- Mg2 N4 Si1 Sn1 [P2₁, no. 4]: r2SCAN ε(0) 9.3
- Cs2 K1 Rb1 S6 [Cm, no. 8]: PBEsol ε(0) 7.5
- anatase hafnium oxide: PBEsol ε(0) 12.8 [expt.: HfO2 (phase not stated): static permittivity = 25 (bulk value)]
- H4 K1 Rb3 [Pm-3m, no. 221]: PBEsol ε(0) 9.0
- Ge2 N4 Si1 [P2₁/m, no. 11]: PBEsol ε(0) 9.4
- spinel cadmium aluminate: PBE ε(0) 10.0
- Ga2 In1 N4 Sc1 [Pm, no. 6]: PBE ε(0) 12.7
- Cu3 S3 Se1 V1 [R3m, no. 160]: PBE ε(0) 7.7